Calculated properties

Calculations on a 2D slab of manganese disulfide (bilayer, parallel stacking, S over Mn) with PBE+D3(BJ) yield a net magnetic moment of 0.96 μB per atom.
With PBE, we obtain for PrSbTe in P4/nmm a net magnetic moment of 0.63 μB per atom.
Calculations on EuSrAu2As2 in P-3m1 with PBEsol yield a net magnetic moment of 1.16 μB per atom.
With PBE, we obtain for CoRh in P4/nmm (SL with (m, n) = (2, 2)) a net magnetic moment of 0.93 μB per atom.
With PBE, we obtain for CoIr in P-3m1 (2 + 2 superlattice) a net magnetic moment of 0.82 μB per atom.
With r2SCAN, we obtain for europium digermanide in P6/mmm a net magnetic moment of 2.31 μB per atom.
Calculations on VNbO4 in I-4m2 with PBE yield a net magnetic moment of 0.31 μB per atom.
Calculations on MnFePtNi in P4mm with PBE yield a net magnetic moment of 1.80 μB per atom.
Calculations on VSnSe₄ in P3̄m1 with r2SCAN+rVV10 yield a net magnetic moment of 0.18 μB per atom.
With PBEsol, we obtain for Sr₂TiRuO₆ in P4/mmm (remark: doubtful) a net magnetic moment of 0.00 μB per atom.
With PBE, we obtain for strontium manganite in P6₃/mmc a net magnetic moment of 0.60 μB per atom.
With RPBE, we obtain for FeW in P4/mmm (SL with (m, n) = (3, 3)) a net magnetic moment of 0.95 μB per atom.
Calculations on Co2GeSi in P21/m with LDA yield a net magnetic moment of 0.02 μB per atom.
Calculations on CoPtNi in Imm2 with LAK yield a net magnetic moment of 1.05 μB per atom.
Calculations on a 2D slab of CrPCl (2L, θ = 180°, P atop Cr) with rev-vdW-DF2 yield a net magnetic moment of 0.67 μB per atom.
Calculations on siderite (FeCO3) in R-3c with r2SCAN yield a net magnetic moment of 0.80 μB per atom.